DFT results

At the optB86b-vdW level, O4Si3 in P2_1/c (remark: doubtful: it includes the strain energy of another functional's geometry) shows a formation energy of -2.17 eV per atom.
At the N12 level, Ge3LaPt in I4mm shows a formation energy of -0.84 eV per atom.
At the PET-MAD-S 1.6 (machine-learned potential) level, Br3ClI2Rb2Zr in Fmm2 shows a formation energy of -1.90 eV per atom.
At the HSE06 level, P3SbSn2Zn2 in C2 shows a formation energy of -0.20 eV per atom.
At the PBEsol level, Hg2Mg2S5Zn in R3m shows a formation energy of -0.79 eV per atom.
At the AM05 level, FeNbW in Imma (remark: doubtful: it includes the strain energy of another functional's geometry) shows a formation energy of 0.24 eV per atom.
According to WC, Sn8PbSi in I-4 (remark: doubtful: it includes the strain energy of another functional's geometry) has a formation energy of 0.07 eV per atom.
According to WC, Na2S2Sr in P-3m1 has a formation energy of -1.62 eV per atom.
According to HSE06, chalcopyrite AgSe2Tl has a formation energy of -0.27 eV per atom.
According to r2SCAN, GaSc3Zn2 in P-3m1 has a formation energy of -0.53 eV per atom.
According to PET-MAD-S 1.6 (machine-learned potential), AlGa2P2Sb in P3m1 has a formation energy of -0.43 eV per atom.
According to LDA, AuLaPdPt in Pmmm has a formation energy of -0.73 eV per atom.
At the PET-MAD-S 1.6 (machine-learned potential) level, InAl3P2Sb2 in Amm2 shows a formation energy of -0.36 eV per atom.
At the HSE06 level, RhAl3S6 in R-3 shows a formation energy of -1.00 eV per atom.
According to PET-MAD-S 1.6 (machine-learned potential), Cd3Se3TeZn in Pm has a formation energy of -0.73 eV per atom.
At the r2SCAN level, MgSe3Ti in R-3 shows a formation energy of -1.28 eV per atom.
At the r²SCAN+rVV10 level, Cu2In2Sb in P-3m1 shows a formation energy of 0.10 eV per atom.
At the LDA level, Co2FeNiZr2 in C2/m (remark: doubtful: it includes the strain energy of another functional's geometry) shows a formation energy of -0.34 eV per atom.
According to r2SCAN, Al4AsPSb2 in P3m1 has a formation energy of -0.40 eV per atom.
At the PBEsol level, AuHf2Mn in P4/mmm shows a formation energy of -0.37 eV per atom.
According to PBEsol, BIn3PSb3 in R3m has a formation energy of 0.20 eV per atom.
According to PBEsol, AlAsIn3N3 in Cm has a formation energy of -0.18 eV per atom.
At the PBEsol level, HgSn2ZnTe4 in C2/m shows a formation energy of -0.20 eV per atom.
At the HSE06 level, Cd6HfO8 in Fm-3m shows a formation energy of -1.51 eV per atom.